Relaxed structures from a DFT study of Cd on Al's site at the Sb core of the 30° Shockley partial in AlSb (F-43m)

They can include metastable forms and reference structures, such as a clean host or a free molecule. Learned potentials proposed many of the starting structures, and made any amorphous part.

The defect in the dipole's cell (Al287CdSb288, charge -3), relaxed in r2SCAN:
576
Lattice="23.3494 -21.4254 1.0394 22.1577 21.4254 -0.9375 0 0 17.4789" pbc="T T T"
Sb 13.625 10.259 -0.404
Al 16.157 11.134 -0.264
Al 31.301 11.152 -0.325
Sb 18.725 6.67 -0.216
Sb 26.314 6.671 -0.178
Al 21.25 7.554 -0.177
Al 28.828 7.56 -0.236
Sb 21.23 10.231 -0.19
Sb 28.797 10.23 -0.238
Al 23.754 11.121 -0.182
Sb 16.186 13.815 -0.234
Al 18.723 14.695 -0.154
Al 26.282 14.692 -0.172
Al 26.388 3.999 -0.119
Sb 23.76 13.795 -0.141
Sb 18.783 17.371 -0.06
Sb 26.311 17.362 -0.085
Al 16.538 0.437 0.029
Al 24.026 0.433 0.037
Al 21.318 18.277 -0.03
Sb 14.076 -0.491 0.061
Al 14.139 -3.16 0.281
Al 29.268 -3.119 0.253
Sb 31.912 -7.559 0.421
Sb 34.465 -3.909 0.416
Al 11.696 -6.856 0.499
Al 34.446 -6.616 0.523
Sb 11.708 -4.234 0.505
Sb 9.143 -7.623 0.65
Al 6.666 -3.149 0.794
Al 37.026 -3.067 0.912
Sb 6.718 -0.475 1.014
Al 4.267 0.466 1.07
Sb 44.843 -0.468 1.176
Al 42.362 0.446 1.238
Sb 4.582 3.13 1.342
Sb 37.195 -0.406 1.37
Al 7.172 3.952 1.393
Sb 7.255 6.653 1.498
Al 37.578 4.079 1.624
Sb 37.622 6.739 1.67
Al 9.805 7.556 1.679
Sb 35.07 3.259 1.812
Al 32.588 7.622 1.806
Sb 32.574 10.278 1.833
Al 12.342 11.165 1.755
Sb 12.512 3.004 1.904
Sb 14.905 6.66 1.854
Sb 30.096 6.679 1.941
Sb 17.43 10.236 1.933
Sb 10.444 -0.681 2.015
Al 14.982 3.967 1.981
Al 30.158 4.005 2.006
Sb 22.53 6.67 2.014
Al 17.432 7.552 1.954
Al 25.048 7.559 2.007
Sb 25.019 10.231 1.998
Al 19.96 11.121 1.993
Al 27.537 11.123 1.956
Sb 19.978 13.8 2.033
Sb 27.535 13.79 1.995
Sb 32.742 -0.452 2.12
Sb 20.084 3.111 2.061
Sb 27.654 3.107 2.071
Al 22.599 3.996 2.077
Al 22.506 14.693 2.053
Sb 22.553 17.368 2.145
Al 25.078 18.278 2.122
Sb 17.775 -0.462 2.244
Sb 25.306 -0.461 2.228
Al 20.262 0.441 2.222
Al 27.813 0.435 2.186
Al 12.859 0.398 2.257
Sb 20.385 -18.3 2.399
Al 22.907 -17.394 2.365
Sb 22.991 -14.718 2.443
Sb 22.934 -4.019 2.379
Al 17.887 -3.132 2.388
Al 25.453 -3.133 2.382
Al 17.977 -13.809 2.51
Al 25.524 -13.829 2.454
Sb 17.982 -11.14 2.539
Sb 25.55 -11.15 2.483
Al 20.499 -10.253 2.487
Al 28.088 -10.27 2.535
Sb 20.476 -7.58 2.471
Sb 28.076 -7.588 2.501
Al 15.437 -6.713 2.534
Al 22.995 -6.693 2.451
Sb 15.395 -4.046 2.469
Sb 30.564 -4.01 2.48
Al 33.091 -3.078 2.532
Al 30.607 -6.689 2.581
Al 10.434 -3.281 2.646
Al 35.056 0.72 2.619
Sb 33.158 -11.167 2.7
Al 12.952 -10.315 2.663
Sb 12.951 -7.67 2.68
Sb 35.716 -7.558 2.741
Al 7.891 -6.737 2.858
Sb 7.903 -4.081 2.935
Al 38.265 -6.705 2.981
Sb 38.322 -4.024 3.074
Al 8.199 0.381 3.141
Al 40.886 -3.149 3.177
Sb 3.017 -0.466 3.227
Al 0.546 0.455 3.295
Sb 41.139 -0.479 3.414
Al 38.646 0.393 3.515
Sb 8.527 3.044 3.568
Sb 38.797 3.094 3.757
Sb 11.077 6.591 3.895
Al 36.366 7.629 3.873
Al 11.123 3.868 3.961
Al 33.868 4.186 4.007
Sb 33.83 6.825 4.001
Al 13.605 7.533 4.015
Sb 13.611 10.237 3.965
Al 31.313 11.146 4.04
Al 28.833 7.572 4.131
Sb 28.801 10.24 4.13
Al 16.148 11.126 4.106
Sb 16.175 13.814 4.14
Sb 16.305 3.104 4.192
Sb 31.427 3.11 4.177
Al 18.814 3.998 4.241
Al 26.384 3.998 4.249
Sb 18.731 6.675 4.154
Sb 26.32 6.672 4.19
Al 21.255 7.559 4.193
Sb 21.236 10.235 4.179
Al 23.76 11.127 4.187
Sb 23.77 13.801 4.226
Al 18.716 14.693 4.223
Al 26.292 14.702 4.194
Al 31.523 0.414 4.33
Sb 23.875 3.106 4.275
Sb 18.775 17.371 4.325
Sb 26.336 17.373 4.273
Al 21.315 18.277 4.349
Sb 21.52 -0.455 4.426
Sb 29.026 -0.46 4.412
Al 16.498 0.434 4.408
Al 24.026 0.434 4.401
Sb 24.142 -18.294 4.546
Sb 14.03 -0.499 4.496
Al 19.14 -17.405 4.604
Al 26.685 -17.395 4.564
Sb 26.784 -14.715 4.64
Al 21.736 -13.83 4.638
Sb 24.266 -7.586 4.643
Sb 19.145 -4.017 4.588
Sb 26.735 -4.027 4.589
Al 21.654 -3.126 4.552
Al 29.258 -3.123 4.631
Sb 19.216 -14.726 4.677
Al 29.341 -13.856 4.706
Sb 21.756 -11.152 4.667
Sb 29.365 -11.161 4.731
Al 24.282 -10.263 4.665
Al 16.719 -10.247 4.732
Sb 16.694 -7.581 4.723
Al 19.205 -6.688 4.654
Al 26.793 -6.702 4.672
Al 14.126 -3.162 4.652
Sb 14.208 -11.139 4.85
Sb 31.913 -7.552 4.795
Sb 34.481 -3.91 4.782
Al 31.9 -10.249 4.854
Al 11.676 -6.758 4.852
Al 34.451 -6.618 4.89
Sb 11.654 -4.113 4.853
Sb 9.152 -7.622 5.017
Al 6.694 -3.122 5.151
Al 35.11 0.72 5.235
Al 37.063 -3.104 5.262
Sb 6.801 -0.443 5.299
Al 4.326 0.459 5.383
Sb 44.822 -0.466 5.583
Sb 37.417 -0.477 5.723
Al 42.325 0.44 5.652
Sb 4.63 3.126 5.682
Al 7.227 3.948 5.75
Sb 7.256 6.649 5.855
Al 37.601 4.081 5.957
Sb 37.631 6.741 6.027
Al 9.808 7.519 6.049
Sb 35.111 3.236 6.135
Al 12.343 11.157 6.126
Sb 10.297 -0.605 6.218
Sb 12.442 3.043 6.223
Sb 14.909 6.665 6.232
Al 32.583 7.645 6.213
Sb 32.57 10.301 6.224
Al 14.958 3.979 6.327
Al 30.15 4.016 6.342
Sb 30.092 6.692 6.311
Al 17.441 7.553 6.325
Sb 17.432 10.236 6.301
Al 27.54 11.129 6.326
Sb 20.095 3.109 6.445
Sb 27.649 3.112 6.439
Sb 22.532 6.671 6.386
Al 25.051 7.561 6.375
Sb 25.022 10.234 6.368
Al 19.964 11.121 6.362
Sb 19.988 13.799 6.4
Sb 27.537 13.797 6.363
Al 22.518 14.697 6.421
Sb 32.959 -0.392 6.474
Al 22.608 3.996 6.455
Sb 22.58 17.371 6.509
Al 25.111 18.285 6.485
Sb 17.73 -0.453 6.634
Sb 25.279 -0.464 6.606
Al 12.675 0.381 6.628
Al 20.234 0.437 6.598
Al 27.773 0.439 6.579
Al 22.901 -17.398 6.743
Sb 22.929 -4.021 6.747
Sb 20.376 -18.304 6.777
Sb 22.991 -14.72 6.816
Al 25.525 -13.828 6.827
Sb 20.474 -7.58 6.837
Al 22.992 -6.693 6.819
Sb 30.59 -3.987 6.847
Al 17.866 -3.124 6.765
Al 25.447 -3.134 6.753
Al 17.982 -13.804 6.874
Sb 17.983 -11.137 6.904
Sb 25.553 -11.147 6.854
Al 20.499 -10.251 6.855
Al 28.09 -10.264 6.901
Sb 28.086 -7.58 6.869
Al 15.42 -6.695 6.913
Sb 15.368 -4.03 6.856
Al 33.122 -3.043 6.891
Al 12.932 -10.245 7.042
Al 30.619 -6.671 6.952
Al 10.39 -3.107 7.014
Sb 33.167 -11.197 7.053
Sb 12.907 -7.58 7.061
Sb 35.711 -7.564 7.113
Al 7.891 -6.722 7.217
Sb 7.91 -4.07 7.293
Al 38.257 -6.706 7.362
Sb 38.304 -4.022 7.47
Al 8.222 0.407 7.487
Al 40.864 -3.141 7.557
Sb 3.118 -0.459 7.584
Al 0.627 0.449 7.653
Sb 41.044 -0.464 7.827
Al 38.544 0.471 7.968
Sb 8.496 3.068 7.963
Sb 38.777 3.145 8.137
Al 36.366 7.616 8.229
Al 11.079 3.895 8.321
Al 33.865 4.062 8.349
Sb 11.072 6.607 8.28
Sb 13.613 10.237 8.338
Sb 33.854 6.732 8.357
Al 13.606 7.534 8.396
Al 31.306 11.182 8.415
Sb 16.263 3.104 8.55
Sb 31.391 3.137 8.535
Sb 18.726 6.671 8.527
Al 28.831 7.574 8.504
Sb 28.803 10.247 8.502
Al 16.152 11.119 8.476
Sb 16.183 13.804 8.506
Al 31.605 0.474 8.616
Sb 23.887 3.106 8.648
Al 18.787 3.993 8.604
Al 26.394 4.004 8.622
Sb 26.318 6.677 8.562
Al 21.253 7.557 8.564
Sb 21.235 10.234 8.55
Al 23.76 11.128 8.558
Sb 23.774 13.804 8.598
Al 18.723 14.69 8.586
Al 26.299 14.706 8.566
Sb 29.098 -0.448 8.744
Sb 18.79 17.367 8.68
Sb 26.347 17.38 8.651
Al 21.33 18.274 8.708
Sb 21.513 -0.46 8.79
Al 16.412 0.434 8.797
Al 24.014 0.433 8.775
Sb 24.175 -18.296 8.902
Al 26.724 -17.403 8.914
Al 21.649 -3.131 8.92
Sb 13.907 -0.468 8.879
Al 19.136 -17.397 8.977
Sb 19.215 -14.719 9.046
Sb 26.793 -14.721 9.006
Al 21.736 -13.825 9.007
Sb 21.758 -11.148 9.035
Al 24.284 -10.258 9.033
Sb 24.269 -7.582 9.009
Al 19.201 -6.693 9.02
Al 26.798 -6.697 9.037
Sb 19.14 -4.022 8.951
Sb 26.744 -4.019 8.953
Al 14.083 -3.13 9.032
Al 29.269 -3.114 8.992
Al 29.344 -13.853 9.07
Sb 29.366 -11.161 9.094
Al 16.715 -10.257 9.097
Sb 16.69 -7.591 9.084
Sb 14.199 -11.144 9.198
Al 31.907 -10.27 9.214
Sb 31.914 -7.568 9.159
Al 11.635 -6.645 9.248
Sb 34.464 -3.914 9.156
Al 34.446 -6.621 9.262
Sb 11.574 -3.971 9.258
Sb 9.14 -7.588 9.391
Al 6.718 -3.14 9.524
Al 37.025 -3.071 9.652
Sb 6.918 -0.465 9.672
Al 4.42 0.449 9.769
Sb 44.869 -0.471 9.917
Al 42.381 0.443 9.979
Sb 37.189 -0.41 10.111
Sb 4.632 3.126 10.056
Al 7.206 3.991 10.135
Sb 7.25 6.681 10.23
Al 37.576 4.079 10.358
Sb 37.623 6.739 10.395
Al 9.806 7.529 10.441
Sb 35.069 3.259 10.55
Al 32.589 7.634 10.544
Al 12.345 11.159 10.5
Sb 12.402 3.033 10.56
Sb 14.899 6.652 10.612
Sb 32.571 10.292 10.571
Al 14.932 3.959 10.7
Al 30.161 4.01 10.745
Sb 30.098 6.686 10.679
Al 17.432 7.546 10.699
Al 25.049 7.561 10.747
Sb 17.427 10.231 10.675
Sb 25.021 10.234 10.738
Al 19.959 11.121 10.732
Al 27.539 11.131 10.697
Sb 27.539 13.8 10.739
Sb 20.09 3.107 10.8
Sb 27.658 3.11 10.811
Al 22.604 3.995 10.817
Sb 22.53 6.67 10.756
Sb 19.983 13.8 10.772
Al 22.513 14.698 10.791
Sb 32.74 -0.453 10.857
Al 27.815 0.438 10.921
Sb 22.572 17.374 10.883
Al 25.104 18.286 10.856
Sb 17.731 -0.46 10.977
Sb 25.309 -0.462 10.958
Al 20.23 0.435 10.953
Sb 20.391 -18.302 11.133
Al 22.913 -17.398 11.094
Sb 22.935 -4.02 11.112
Al 17.86 -3.129 11.125
Al 25.453 -3.133 11.118
Al 12.597 0.378 11.076
Sb 22.996 -14.72 11.18
Al 17.977 -13.808 11.245
Al 25.529 -13.829 11.191
Sb 25.551 -11.15 11.219
Al 20.5 -10.253 11.223
Sb 20.477 -7.581 11.202
Sb 28.076 -7.589 11.237
Al 22.995 -6.693 11.187
Sb 15.364 -4.04 11.204
Sb 30.564 -4.01 11.216
Sb 17.983 -11.14 11.271
Al 28.087 -10.271 11.268
Al 15.42 -6.702 11.27
Al 30.607 -6.688 11.315
Al 33.091 -3.078 11.27
Sb 33.168 -11.189 11.427
Al 12.931 -10.249 11.387
Sb 12.905 -7.584 11.399
Al 35.052 0.72 11.358
Sb 35.717 -7.563 11.48
Al 7.894 -6.719 11.605
Al 10.402 -3.1 11.551
Al 38.265 -6.709 11.721
Sb 7.915 -4.066 11.689
Sb 38.324 -4.027 11.812
Al 40.888 -3.151 11.913
Sb 3.113 -0.455 11.937
Al 8.13 0.445 11.918
Al 0.613 0.447 12.016
Sb 41.14 -0.48 12.146
Al 38.647 0.394 12.249
Sb 10.482 -0.582 12.319
Sb 8.455 3.101 12.338
Sb 38.799 3.095 12.49
Al 36.366 7.627 12.592
Al 11.068 3.87 12.688
Al 33.868 4.186 12.744
Sb 11.063 6.595 12.663
Sb 33.83 6.824 12.735
Sb 13.609 10.234 12.711
Al 13.594 7.527 12.774
Al 16.146 11.123 12.849
Al 31.311 11.144 12.783
Sb 16.285 3.092 12.907
Sb 31.428 3.109 12.916
Sb 18.725 6.669 12.898
Sb 26.32 6.671 12.929
Al 21.25 7.555 12.934
Al 28.832 7.57 12.87
Sb 21.233 10.231 12.919
Sb 28.8 10.238 12.871
Al 23.756 11.124 12.927
Sb 16.175 13.812 12.88
Al 26.288 14.699 12.938
Sb 23.878 3.104 13.013
Al 18.796 3.991 12.963
Al 26.385 3.997 12.988
Sb 23.767 13.799 12.967
Al 18.716 14.693 12.96
Sb 26.327 17.37 13.025
Sb 21.529 -0.458 13.141
Sb 29.025 -0.461 13.148
Al 24.032 0.432 13.128
Al 31.522 0.413 13.067
Sb 18.777 17.372 13.061
Al 21.318 18.278 13.081
Sb 14.023 -0.504 13.239
Al 16.495 0.423 13.175
Sb 24.152 -18.297 13.268
Al 19.144 -17.406 13.338
Al 26.692 -17.399 13.273
Sb 19.147 -4.022 13.31
Sb 26.736 -4.029 13.325
Al 21.654 -3.128 13.283
Sb 19.218 -14.727 13.412
Sb 26.789 -14.718 13.373
Al 21.739 -13.831 13.373
Sb 21.758 -11.153 13.403
Al 24.284 -10.264 13.403
Sb 16.697 -7.588 13.445
Sb 24.266 -7.587 13.38
Al 19.207 -6.691 13.384
Al 26.795 -6.705 13.409
Al 14.118 -3.163 13.406
Al 29.258 -3.124 13.368
Al 29.339 -13.842 13.453
Sb 29.363 -11.15 13.466
Sb 14.208 -11.142 13.547
Al 16.721 -10.252 13.463
Sb 31.915 -7.551 13.523
Sb 34.481 -3.908 13.519
Al 31.902 -10.247 13.58
Al 11.675 -6.763 13.642
Al 34.452 -6.615 13.627
Sb 11.645 -4.122 13.666
Sb 9.148 -7.624 13.764
Al 6.687 -3.138 13.895
Al 37.064 -3.102 13.999
Al 35.107 0.72 13.972
Sb 6.8 -0.463 14.061
Al 4.334 0.458 14.162
Sb 44.837 -0.463 14.292
Al 42.336 0.442 14.375
Sb 4.579 3.132 14.413
Sb 37.417 -0.474 14.458
Al 7.143 3.992 14.507
Sb 7.25 6.683 14.605
Al 37.603 4.081 14.69
Sb 37.63 6.741 14.752
Al 9.806 7.561 14.816
Sb 12.423 2.982 14.87
Sb 35.113 3.236 14.872
Al 12.342 11.169 14.868
Al 14.916 3.927 15.038
Sb 14.886 6.632 14.982
Sb 30.09 6.683 15.049
Al 32.582 7.632 14.951
Sb 17.424 10.223 15.042
Sb 32.571 10.284 14.96
Al 30.149 4.009 15.082
Sb 22.531 6.669 15.124
Al 17.417 7.535 15.065
Al 25.049 7.556 15.114
Sb 25.016 10.228 15.107
Al 19.956 11.113 15.1
Al 27.535 11.117 15.067
Sb 19.98 13.792 15.139
Sb 27.526 13.784 15.108
Sb 32.956 -0.393 15.213
Sb 20.089 3.109 15.172
Sb 27.647 3.107 15.179
Al 22.602 3.995 15.189
Al 22.508 14.691 15.16
Sb 22.562 17.367 15.25
Al 25.088 18.281 15.228
Sb 17.803 -0.466 15.348
Sb 25.278 -0.467 15.34
Al 20.284 0.44 15.323
Al 27.773 0.434 15.317
Al 12.634 0.365 15.377
Sb 20.381 -18.302 15.51
Al 22.909 -17.399 15.471
Sb 22.93 -4.022 15.482
Al 17.89 -3.136 15.497
Al 25.447 -3.136 15.489
Sb 22.992 -14.72 15.552
Al 17.982 -13.807 15.609
Al 25.527 -13.831 15.563
Sb 17.984 -11.139 15.638
Sb 25.554 -11.149 15.591
Al 20.5 -10.253 15.591
Al 28.092 -10.265 15.644
Sb 20.475 -7.581 15.571
Sb 28.086 -7.58 15.61
Al 15.442 -6.719 15.646
Al 22.993 -6.695 15.556
Sb 15.399 -4.056 15.578
Sb 30.589 -3.989 15.584
Al 33.122 -3.043 15.629
Al 30.62 -6.674 15.687
Sb 33.16 -11.165 15.783
Al 12.953 -10.319 15.764
Sb 12.956 -7.677 15.774
Sb 35.712 -7.554 15.85
Al 10.404 -3.273 15.904
Al 7.882 -6.747 15.965
Al 38.259 -6.7 16.1
Sb 7.878 -4.093 16.056
Sb 38.304 -4.017 16.207
Al 40.865 -3.137 16.292
Sb 3.067 -0.462 16.324
Al 7.946 0.442 16.319
Al 0.59 0.453 16.385
Sb 10.363 -0.661 16.499
Sb 41.047 -0.458 16.552
Al 38.546 0.476 16.7
Sb 8.353 3.053 16.671
Sb 38.778 3.152 16.875
Sb 11.065 6.684 17.016
Al 36.374 7.59 16.968
Cd 11.041 3.863 17.102
Al 33.865 4.056 17.089
Sb 33.855 6.724 17.096
Al 13.582 7.56 17.128
Sb 16.265 3.099 17.276
Sb 31.389 3.132 17.275
Al 18.782 3.992 17.333
Al 31.602 0.47 17.357
Sb 23.88 3.104 17.385
Sb 21.531 -0.459 17.532
Sb 29.094 -0.452 17.486
Sb 24.156 -18.294 17.647
Al 19.141 -17.396 17.715
Al 26.701 -17.399 17.662
Sb 26.787 -14.718 17.748
Al 21.736 -13.826 17.745
Sb 24.268 -7.582 17.75
Sb 19.155 -4.028 17.689
Sb 26.742 -4.02 17.694
Al 21.66 -3.131 17.659
Sb 19.213 -14.718 17.785
Al 29.34 -13.852 17.826
Sb 29.365 -11.159 17.842
Sb 21.757 -11.148 17.774
Al 16.721 -10.268 17.838
Al 24.284 -10.26 17.773
Sb 16.704 -7.601 17.826
Al 19.211 -6.698 17.76
Al 26.797 -6.698 17.778
Sb 14.214 -11.179 17.937
Al 31.905 -10.259 17.956
